Calculated properties

We ran DFT-PBEsol on trigonal Mo<sub>2</sub>Ru<sub>3</sub> (space group P3m1) (under 12 GPa pressure) and found that its density of states within about 0.2 eV of the Fermi level is 0.863 states/eV per atom.